all-electron r²SCAN ΔSCF on r²SCAN+rVV10 geometries run on gaseous methyl isocyanide (CNMe), N atom (bonded to 2 C), isolated molecule finished: XPS chemical shift of N 1s vs. N bonded to 3 H in NH₃(g) = 1.14 eV